Calculations on trigonal InSiTe3 [P-31m] with vdW-DF2 yield a calculated widest gap in the density of states around E_F of 0.316 eV and a calculated HOMO-LUMO gap of 0.316 eV.